Relaxed structures from a DFT study of one Re atom on free-standing monolayer 1H-MoSe2 with a vacancy of one Mo and three of its Se neighbours (cut from the upper face)

They can include metastable forms and reference structures, such as a clean host or a free molecule. Learned potentials proposed many of the starting structures, and made any amorphous part.

A slab (Mo26ReSe51, net moment 3 μB), relaxed in r2SCAN+rVV10:
78
Lattice="14.8664 8.5831 0 -14.8664 8.5831 0 0 0 17" pbc="T T F"
Se -3.395 13.287 6.733
Se 3.393 13.287 6.733
Se -0.001 13.327 6.805
Se -3.272 1.91 6.868
Se 3.27 1.91 6.867
Se -1.632 4.726 6.941
Se 1.629 4.726 6.941
Se -8.219 4.755 6.888
Se -4.932 4.764 6.93
Se 4.93 4.764 6.93
Se 8.218 4.755 6.887
Se -6.603 7.623 6.916
Se -3.283 7.627 6.947
Se 3.28 7.626 6.947
Se 6.601 7.623 6.916
Se -13.281 7.711 6.868
Se -9.919 7.655 6.855
Se 9.918 7.655 6.855
Se 13.281 7.71 6.867
Se -8.277 10.483 6.906
Se -4.967 10.455 6.904
Se -1.617 10.482 6.93
Se 1.615 10.481 6.931
Se 4.965 10.455 6.905
Se 8.275 10.483 6.907
Se -0.001 7.592 6.988
Mo -1.813 14.298 8.36
Mo 1.812 14.298 8.36
Mo -11.59 8.567 8.474
Mo 11.59 8.567 8.474
Mo -3.304 11.46 8.525
Mo -0.001 11.538 8.547
Mo 3.303 11.46 8.525
Mo -4.943 14.3 8.49
Mo 4.941 14.3 8.491
Mo -1.718 2.818 8.578
Mo 1.716 2.818 8.578
Mo -0.001 5.647 8.627
Mo -6.599 5.716 8.569
Mo -3.286 5.715 8.595
Mo 3.283 5.714 8.595
Mo 6.596 5.716 8.569
Mo -8.281 8.569 8.557
Mo -4.958 8.572 8.585
Mo -1.649 8.592 8.618
Mo 1.647 8.592 8.618
Mo 4.956 8.571 8.585
Mo 8.279 8.568 8.557
Mo -9.93 11.418 8.568
Mo -6.616 11.434 8.552
Mo 6.614 11.433 8.553
Mo 9.928 11.418 8.569
Re -0.001 16.113 8.744
Se -0.001 1.3 9.369
Se -3.288 13.404 10.15
Se 3.286 13.404 10.15
Se -0.001 13.967 10.131
Se -4.954 4.745 10.229
Se 4.951 4.745 10.229
Se -9.999 7.598 10.174
Se -6.634 7.622 10.229
Se 6.631 7.621 10.229
Se 9.998 7.598 10.174
Se -11.585 10.38 10.232
Se 11.584 10.379 10.231
Se -8.265 10.477 10.217
Se -4.945 10.507 10.209
Se 4.943 10.507 10.209
Se 8.263 10.476 10.217
Se -1.638 10.578 10.219
Se 1.636 10.578 10.219
Se -6.583 13.358 10.187
Se 6.581 13.357 10.188
Se -1.673 4.668 10.264
Se 1.67 4.668 10.264
Se -3.31 7.629 10.261
Se -0.001 7.603 10.267
Se 3.307 7.628 10.261

A slab (Mo26ReSe51, net moment 3 μB), relaxed in r2SCAN+rVV10:
78
Lattice="14.8664 8.5831 0 -14.8664 8.5831 0 0 0 17" pbc="T T F"
Se -1.838 16.064 6.552
Se 9.805 7.61 6.776
Se -3.335 13.28 6.826
Se -0.009 13.318 6.809
Se -2.922 1.857 6.881
Se 3.225 1.965 6.931
Se 8.215 4.744 6.898
Se -8.254 4.796 6.917
Se -6.583 7.632 6.943
Se 6.575 7.639 6.924
Se -9.944 7.706 6.906
Se -8.279 10.487 6.948
Se -4.953 10.471 6.939
Se 4.957 10.493 6.918
Se 8.329 10.507 6.906
Se 3.273 13.372 6.865
Se 1.59 4.717 7.023
Se -4.875 4.761 6.962
Se -1.59 4.801 7.012
Se 4.922 4.775 6.956
Se -3.274 7.624 7.002
Se 0.013 7.618 7.026
Se 3.276 7.619 6.974
Se -1.634 10.47 6.956
Se 1.65 10.488 6.958
Se -13.654 7.992 7.701
Re -0.915 0.652 8.033
Mo 11.486 8.413 8.395
Mo -1.688 14.339 8.363
Mo 1.593 14.313 8.447
Mo 9.908 5.732 8.492
Mo -9.959 5.774 8.54
Mo 8.277 8.583 8.544
Mo -4.861 2.822 8.575
Mo 4.933 2.865 8.608
Mo -6.583 5.717 8.584
Mo 3.287 5.714 8.637
Mo 6.602 5.729 8.582
Mo -8.253 8.574 8.598
Mo -4.95 8.591 8.621
Mo 1.662 8.608 8.646
Mo 4.95 8.597 8.597
Mo -11.523 8.683 8.585
Mo -6.608 11.445 8.582
Mo 6.627 11.449 8.551
Mo -3.297 11.462 8.576
Mo -0.004 11.498 8.582
Mo 3.314 11.483 8.575
Mo 1.629 2.807 8.68
Mo -1.555 3.015 8.736
Mo -3.268 5.722 8.674
Mo 0.003 5.723 8.711
Mo -1.638 8.605 8.658
Se -0.024 1.588 10.136
Se -3.249 13.47 10.145
Se -0.053 13.566 10.146
Se 8.291 4.788 10.206
Se -9.943 7.637 10.242
Se 6.634 7.649 10.229
Se 9.971 7.594 10.187
Se 11.626 10.328 10.164
Se -8.252 10.492 10.245
Se 4.972 10.529 10.229
Se 8.308 10.497 10.197
Se 3.225 13.448 10.177
Se 6.575 13.368 10.194
Se -4.948 4.708 10.251
Se 1.672 4.705 10.321
Se 4.975 4.772 10.264
Se -6.605 7.614 10.259
Se 3.323 7.642 10.286
Se -3.309 7.66 10.305
Se 0.024 7.677 10.329
Se -11.575 10.47 10.311
Se -4.945 10.529 10.253
Se -1.641 10.562 10.266
Se 1.661 10.569 10.254
Se -1.642 4.829 10.448

A slab (Mo26ReSe51, net moment 3 μB), relaxed in r2SCAN+rVV10:
78
Lattice="14.8664 8.5831 0 -14.8664 8.5831 0 0 0 17" pbc="T T F"
Se -6.625 7.612 6.746
Se -10.034 7.664 6.732
Se 4.939 10.481 6.747
Se 6.59 13.338 6.721
Se 3.189 13.409 6.736
Se 3.181 1.875 6.787
Se 1.597 4.638 6.835
Se -4.904 4.699 6.76
Se 4.951 4.739 6.779
Se -3.284 7.569 6.781
Se -0.003 7.55 6.805
Se 3.295 7.583 6.777
Se 6.648 7.609 6.781
Se 11.849 10.301 6.848
Se 8.324 10.446 6.76
Se -8.281 10.481 6.76
Se -4.939 10.486 6.777
Se -1.647 10.475 6.781
Se 1.629 10.48 6.761
Se -6.561 13.359 6.805
Se -3.239 13.429 6.835
Se -0.051 13.441 6.793
Se 1.285 16.405 6.782
Se -1.582 4.58 6.863
Se 10.087 7.628 6.863
Mo -3.281 5.648 8.441
Mo -6.609 5.685 8.382
Mo 3.295 5.667 8.442
Mo 6.614 5.699 8.439
Mo -11.746 8.531 8.381
Mo -8.318 8.562 8.39
Mo -4.96 8.551 8.412
Mo -1.648 8.553 8.44
Mo 1.648 8.561 8.428
Mo 4.96 8.57 8.413
Mo 8.313 8.565 8.441
Mo -9.946 11.405 8.422
Mo -6.61 11.423 8.427
Mo -3.281 11.445 8.443
Mo 6.618 11.43 8.383
Mo 9.993 11.373 8.42
Mo -0.002 11.46 8.424
Mo 3.27 11.472 8.392
Mo 4.897 14.317 8.357
Mo 1.583 14.463 8.386
Mo 1.555 2.743 8.514
Mo 0.005 5.642 8.491
Re 14.695 8.653 8.549
Mo -4.905 14.307 8.491
Mo -1.622 14.413 8.515
Mo -1.519 2.694 8.58
Mo 11.75 8.516 8.581
Se -10.046 7.605 10.026
Se -6.649 7.593 10.04
Se 4.945 10.511 10.04
Se 3.236 13.449 10.026
Se 6.569 13.35 10.016
Se -4.964 4.717 10.055
Se 1.67 4.683 10.13
Se 4.951 4.724 10.089
Se -3.314 7.586 10.078
Se 0.006 7.604 10.101
Se 3.312 7.608 10.076
Se 6.618 7.625 10.078
Se -11.61 10.381 10.084
Se -8.283 10.448 10.066
Se -4.953 10.459 10.075
Se -1.636 10.481 10.089
Se 1.656 10.497 10.068
Se 8.279 10.489 10.055
Se -6.604 13.324 10.101
Se -3.243 13.343 10.131
Se 0.049 13.414 10.085
Se -1.648 4.688 10.151
Se 9.959 7.631 10.152
Se 11.602 10.445 10.184
Se 0.084 1.749 10.276
Se -1.5 16.182 10.279

A slab (Mo26ReSe51, net moment 3 μB), relaxed in r2SCAN+rVV10:
78
Lattice="14.8664 8.5831 0 -14.8664 8.5831 0 0 0 17" pbc="T T F"
Se 1.653 4.873 6.733
Se -9.82 7.58 6.733
Se 3.315 1.915 6.805
Se -0.046 1.806 6.867
Se -1.68 4.749 6.854
Se 4.972 4.737 6.93
Se -4.95 4.755 6.905
Se -6.582 7.635 6.905
Se -3.311 7.635 6.915
Se 6.613 7.607 6.947
Se 9.95 7.628 6.94
Se -0.018 7.668 6.887
Se 3.32 7.65 6.905
Se -8.279 10.522 6.93
Se -4.973 10.508 6.947
Se -1.669 10.51 6.93
Se 1.642 10.503 6.906
Se 4.956 10.483 6.915
Se 8.266 10.467 6.929
Se 11.568 10.46 6.866
Se 3.271 13.339 6.854
Se 6.63 13.319 6.887
Se -3.286 13.388 6.94
Se -0.025 13.373 6.866
Se 1.54 16.224 6.867
Se 8.283 4.783 6.988
Mo 1.568 2.999 8.362
Mo -11.486 8.443 8.361
Mo -1.633 2.845 8.472
Mo 4.865 2.81 8.547
Mo -9.921 5.732 8.49
Mo 0.002 5.71 8.49
Mo 3.281 5.707 8.525
Mo -8.284 8.572 8.525
Mo 1.645 14.331 8.472
Mo -4.933 2.856 8.568
Mo -6.604 5.718 8.552
Mo -3.291 5.71 8.557
Mo 6.593 5.71 8.618
Mo 9.968 5.756 8.627
Mo -4.954 8.585 8.585
Mo -1.66 8.591 8.568
Mo 1.649 8.589 8.552
Mo 4.957 8.585 8.585
Mo 8.268 8.566 8.595
Mo 11.559 8.659 8.576
Mo -6.626 11.439 8.617
Mo 6.609 11.434 8.568
Mo -3.315 11.461 8.595
Mo 0.006 11.468 8.568
Mo 3.298 11.463 8.557
Mo -1.589 14.265 8.576
Re 0.901 0.521 8.742
Se 13.73 7.927 9.371
Se 2.76 1.594 10.132
Se -3.205 1.943 10.23
Se -1.59 4.707 10.174
Se 1.604 4.723 10.15
Se 4.878 4.707 10.219
Se -8.286 4.782 10.187
Se -4.95 4.769 10.216
Se -9.975 7.613 10.15
Se -6.638 7.628 10.209
Se -3.294 7.609 10.229
Se -0.002 7.601 10.188
Se 3.287 7.605 10.209
Se -8.352 10.456 10.219
Se -1.641 10.501 10.228
Se 1.654 10.496 10.216
Se 4.941 10.51 10.229
Se 8.273 10.496 10.228
Se 0.079 13.42 10.23
Se 3.28 13.437 10.174
Se 8.274 4.778 10.267
Se 6.598 7.63 10.26
Se 9.981 7.693 10.263
Se -4.961 10.484 10.26
Se -3.215 13.382 10.263

A slab (Mo26ReSe51, net moment 3 μB), relaxed in r2SCAN+rVV10:
78
Lattice="14.8664 8.5831 0 -14.8664 8.5831 0 0 0 17" pbc="T T F"
Se 0.007 1.869 6.692
Se -1.59 16.217 6.712
Se 1.58 16.232 6.733
Se 0.001 13.338 6.842
Se -3.27 1.895 6.885
Se 3.28 1.901 6.872
Se -1.664 4.753 6.908
Se 1.664 4.764 6.9
Se -9.945 7.651 6.92
Se 9.94 7.652 6.918
Se -3.297 13.342 6.894
Se 3.286 13.352 6.905
Se -4.951 4.739 7.01
Se 4.951 4.746 7.001
Se -8.251 4.763 6.992
Se 8.245 4.761 6.983
Se -6.619 7.623 7.01
Se -3.31 7.626 7.004
Se 3.31 7.634 7.002
Se 6.617 7.63 7.008
Se 0 7.652 6.973
Se -8.292 10.493 7.003
Se -4.969 10.485 7.002
Se -1.643 10.5 6.987
Se 1.643 10.504 6.989
Se 4.967 10.493 7.007
Se 8.294 10.498 7.011
Re -0.027 0.055 8.301
Mo -1.604 14.419 8.431
Mo 1.58 14.426 8.438
Mo -1.5 2.764 8.465
Mo 1.518 2.779 8.454
Mo 11.756 8.539 8.464
Mo -11.751 8.565 8.46
Mo -4.868 2.814 8.647
Mo 4.874 2.82 8.636
Mo -3.284 5.685 8.633
Mo 0.001 5.684 8.569
Mo 3.284 5.69 8.628
Mo -8.311 8.583 8.635
Mo -1.646 8.59 8.646
Mo 1.645 8.593 8.647
Mo 8.31 8.584 8.636
Mo -3.289 11.475 8.62
Mo -0.002 11.519 8.62
Mo 3.285 11.478 8.625
Mo -4.909 14.329 8.576
Mo 4.902 14.333 8.584
Mo -6.608 5.709 8.662
Mo 6.607 5.711 8.655
Mo -4.963 8.58 8.665
Mo 4.962 8.585 8.665
Mo -6.624 11.446 8.655
Mo 6.623 11.449 8.662
Se -2.977 1.741 10.201
Se 2.995 1.764 10.2
Se -1.577 4.624 10.203
Se 1.581 4.628 10.203
Se -10.106 7.666 10.198
Se 10.1 7.654 10.197
Se -3.193 13.479 10.191
Se 3.179 13.484 10.193
Se -0.012 13.649 10.199
Se -4.917 4.727 10.303
Se 4.918 4.729 10.296
Se -8.315 4.799 10.286
Se 8.31 4.796 10.279
Se -6.647 7.631 10.308
Se -3.289 7.604 10.302
Se 0 7.582 10.273
Se 3.288 7.605 10.3
Se 6.645 7.629 10.306
Se -8.322 10.48 10.299
Se -4.942 10.518 10.3
Se -1.637 10.541 10.286
Se 1.633 10.542 10.288
Se 4.938 10.519 10.305
Se 8.321 10.478 10.304

A slab (Mo26ReSe51, net moment 3 μB), relaxed in r2SCAN+rVV10:
78
Lattice="14.8664 8.5831 0 -14.8664 8.5831 0 0 0 17" pbc="T T F"
Se -13.29 7.766 6.722
Se 13.286 7.765 6.722
Se -3.258 13.381 6.847
Se -0.001 13.394 6.814
Se 3.256 13.381 6.848
Se -3.206 1.906 6.914
Se 3.203 1.906 6.915
Se -8.258 4.773 6.897
Se -4.928 4.756 6.931
Se 4.926 4.755 6.932
Se 8.256 4.772 6.897
Se -6.603 7.634 6.923
Se 6.6 7.634 6.923
Se -9.957 7.675 6.868
Se 9.953 7.674 6.867
Se -8.281 10.496 6.91
Se -4.934 10.489 6.92
Se -1.624 10.495 6.943
Se 1.622 10.495 6.943
Se 4.932 10.49 6.92
Se 8.278 10.496 6.909
Se -1.582 4.647 6.973
Se 1.581 4.648 6.974
Se -3.272 7.597 6.958
Se -0.001 7.583 6.982
Se 3.27 7.597 6.959
Mo -1.595 14.488 8.418
Mo 1.592 14.489 8.418
Mo -9.959 5.753 8.507
Mo 9.957 5.753 8.507
Mo -11.694 8.543 8.484
Mo 11.691 8.543 8.484
Re -0.002 16.973 8.451
Mo -1.532 2.71 8.615
Mo 1.532 2.712 8.617
Mo -6.609 5.717 8.57
Mo -3.277 5.666 8.607
Mo -0.001 5.652 8.642
Mo 3.275 5.667 8.608
Mo 6.607 5.717 8.571
Mo -8.292 8.59 8.556
Mo -4.946 8.581 8.586
Mo -1.639 8.586 8.616
Mo 1.638 8.586 8.616
Mo 4.944 8.582 8.586
Mo 8.29 8.59 8.556
Mo -9.944 11.421 8.576
Mo -6.605 11.449 8.559
Mo 6.603 11.449 8.559
Mo 9.942 11.421 8.575
Mo -3.273 11.487 8.557
Mo -0.001 11.537 8.578
Mo 3.271 11.487 8.557
Se -3.197 13.492 10.135
Se 3.195 13.493 10.135
Se 0 1.482 10.221
Se -4.957 4.741 10.237
Se 4.956 4.741 10.238
Se -10.032 7.634 10.163
Se -6.632 7.632 10.221
Se 6.631 7.632 10.221
Se 10.03 7.634 10.164
Se -11.634 10.387 10.21
Se 11.633 10.388 10.208
Se -8.268 10.489 10.218
Se -4.933 10.523 10.217
Se 4.932 10.524 10.217
Se 8.266 10.489 10.218
Se -1.639 10.556 10.238
Se 1.637 10.556 10.239
Se -6.558 13.375 10.193
Se 6.556 13.375 10.193
Se -0.001 13.681 10.151
Se -1.641 4.628 10.264
Se 1.639 4.629 10.266
Se -3.301 7.608 10.252
Se -0.001 7.608 10.278
Se 3.299 7.609 10.252
